crystal; case; theory; remark; Zr 3d5/2 binding energy (referenced to the vacuum level of the adsorbate-free surface, calibrated to one measured line) [eV]
hydroxyl-covered monoclinic ZrO₂(1̄11) with a bridging OH density of 4.5 × 10¹⁴ cm⁻²; "surface Zr atom (bonded to 6 O, and to B of the adsorbate; 1.5 Å below the adsorbate-free surface's top heavy atom) beside reacted B2H6 (rearranged), adsorbate coverage of 0.75 per nm²"; HSE06 ΔSCF on r2SCAN+rVV10 geometries; "its lab check passed, but had no case like this; its calibration, in a metal, may not carry over; other products may be lower; less sure for a transition metal in a compound"; 186.43